orthorhombic Ti4Ru3Cu (Pmmm), Sc replacing Ti (Sc_Ti) (next to 4 Cu and 4 Ru), substituted fraction x = 1/16; DFT (r2SCAN); average DOS within approximately ±0.4 eV of the Fermi level 0.575 states/eV per atom
tetragonal Pt6ZnSb (P4/mmm), Ag replacing Pt (Ag_Pt) (next to 8 Pt, 2 Sb and 2 Zn), substituted fraction x = 1/24; r2SCAN+SOC; average DOS within approximately ±0.4 eV of the Fermi level 0.431 states/eV per atom
La2IrRhP2O2 (P-4m2), neutral O vacancy (site 1 of 2), 32-atom cell; r2SCAN+D3(BJ); average DOS within approximately ±0.4 eV of the Fermi level 0.470 states/eV per atom
TiGe2 (Pnma); DFT-PBEsol; average DOS within approximately ±0.4 eV of the Fermi level 0.355 states/eV per atom
tetragonal Fe2B (I4/mcm), O substituting for B, 25% O; rSCAN; average DOS within approximately ±0.4 eV of the Fermi level 0.509 states/eV per atom; spin polarization P close to the Fermi level -36.96 %; net spin magnetization integrated over the cell 20.73 Bohr magnetons; largest local spin magnetic moment μ_spin 2.660 Bohr magnetons
monoclinic Zr2Ti6Si7Ge (Cm); HISS; average DOS within approximately ±0.4 eV of the Fermi level 0.249 states/eV per atom
trigonal Mg3Sc9O2 (P-3m1), Cd replacing Mg (Cd_Mg) (site 2 of 2), substituted fraction x = 1/6; r2SCAN+SOC; average DOS within approximately ±0.4 eV of the Fermi level 0.863 states/eV per atom
hexagonal MgYPt2P2 (P63/mmc); rev-vdW-DF2; average DOS within approximately ±0.4 eV of the Fermi level 0.361 states/eV per atom
orthorhombic Mg14GaSn (Amm2), neutral Mg monovacancy (V_Mg) (site 6 of 7), supercell of 32 atoms; DFT (r2SCAN); average DOS within approximately ±0.4 eV of the Fermi level 0.360 states/eV per atom
Mn2FeAl3 (P4/mmm); TM; average DOS within approximately ±0.4 eV of the Fermi level 0.778 states/eV per atom; spin polarization P close to the Fermi level -26.87 %; largest local spin magnetic moment μ_spin 2.583 Bohr magnetons
monoclinic Ta2Mo3S5Se5 (Cm); rev-vdW-DF2; average DOS within approximately ±0.4 eV of the Fermi level 0.400 states/eV per atom
L12 TiAl3 (Pm-3m), Pb substituting for Ti, 1 in 8; hybrid DFT (HSE06); average DOS within approximately ±0.4 eV of the Fermi level 0.442 states/eV per atom
tetragonal Nb2VAu (P4/mmm), Ta replacing Nb (Ta_Nb), 25% Ta substitution; DFT-PBEsol; average DOS within approximately ±0.4 eV of the Fermi level 0.931 states/eV per atom
tetragonal AgZnGa (I4mm); HISS; average DOS within approximately ±0.4 eV of the Fermi level 0.202 states/eV per atom
tetragonal Nb2VW (P4/mmm); DFT-PBEsol (remark: not the ground state; doubtful); average DOS within approximately ±0.4 eV of the Fermi level 1.196 states/eV per atom
tetragonal Ni4Te3SO4 (I4mm); DFT (r2SCAN); average DOS within approximately ±0.4 eV of the Fermi level 0.506 states/eV per atom; spin polarization P close to the Fermi level -7.92 %; largest local spin magnetic moment μ_spin 1.359 Bohr magnetons